tetragonal EuCo<sub>2</sub>P<sub>2</sub>(100) slab in I4/mmm, 7.6 Å thick film by r²SCAN → net magnetic moment μ 1.4 μ_B/atom
hexagonal CrPdP(10-10) slab in P-62m, 16.4 Å thick film by PBEsol → net magnetic moment μ 1.0 μ_B/atom
orthorhombic BaSr<sub>3</sub>V<sub>2</sub>O<sub>8</sub> in Amm2 by vdW-DF → net magnetic moment μ 0.1 μ_B/atom
trigonal Ru<sub>2</sub>CoNi<sub>3</sub> in P3m1 by PBEsol+SOC → net magnetic moment μ 0.5 μ_B/atom
tetragonal LaCu<sub>2</sub>O<sub>4</sub> in I4<sub>1</sub>/a by HSE06 → net magnetic moment μ 0.1 μ_B/atom
monoclinic KSmPdO<sub>3</sub>(100) slab in C2/m, 6.3 Å thick film by r²SCAN (remark: doubtful: the cell isn't fully relaxed) → net magnetic moment μ 0.8 μ_B/atom
cubic CrRh<sub>3</sub>(111) slab in Pm-3m, 6.5 Å thick film by r2SCAN+rVV10 → net magnetic moment μ 0.5 μ_B/atom
YMnFeGe<sub>2</sub>, (100)-oriented film, about 8 Å thick, with copper in place of the outermost manganese by HSE06 → net magnetic moment μ 0.9 μ_B/atom
monoclinic LiMnF<sub>4</sub> in P2<sub>1</sub>/c by r2SCAN+rVV10 → net magnetic moment μ 0.7 μ_B/atom
VSnSSe3 in Pm by r2SCAN+D3(BJ) → net magnetic moment μ 0.2 μ_B/atom
VTaC<sub>2</sub>, (100)-oriented film, about 13 Å thick, with chromium in place of the outermost vanadium by PBEsol (remark: doubtful) → net magnetic moment μ 0.1 μ_B/atom
cubic Y<sub>3</sub>Fe<sub>4</sub>Ga<sub>4</sub>(001) slab in I-43m, 3.6 Å thick film by r²SCAN → net magnetic moment μ 0.8 μ_B/atom
Fr2Ni3S4 in Fmmm, (110) surface, 10.1 Å film by r²SCAN → net magnetic moment μ 0.1 μ_B/atom
YFe<sub>4</sub>Sn<sub>6</sub>, (001)-oriented film, film thickness ~9 Å, plane indexed on the ordered lattice, Pb replacing the outermost Sn atoms by HISS → net magnetic moment μ 0.9 μ_B/atom
Heusler ZrCo<sub>2</sub>Al by LDA → net magnetic moment μ 0.2 μ_B/atom; vs observed: saturation moment per atom = 0.15 μB (L2_1)
Ti3CrN4 in R-3m, (11-20) surface, 7.4 Å film by r²SCAN → net magnetic moment μ 0.4 μ_B/atom